Calculated properties

Mg₅In₂Se₈ (P3̄m1) by DD-r2SCANH with spin-orbit coupling -> calculated band gap Eg 2.05 eV
TlAsO₂ (Pbcm) by HSE -> calculated band gap Eg 3.46 eV
BaLaGa₃O₇ (Cmm2) by HSE -> calculated band gap Eg 5.12 eV
Ca₂₄Mg₇ScO₃₂ (Fmmm) by r2SCAN0 -> calculated band gap Eg 0.00 eV